Computed values

With r2SCAN+rVV10, we obtain for the band of the rock of CH3 bonded to Si (mixed with the antisymmetric Si-C stretch of CH3 bonded to Si; the 2nd highest in wavenumber of 3 such; 2 modes per cell) at the reacting site after the step SiMe3(NMe2) → SiMe3* + NMe2* on pristine Si(100) in the p(2×2) asymmetric-dimer structure (1.2 nm² cell) (remark: the product may have lower forms) a contribution of the assigned motion to the band of 60 %.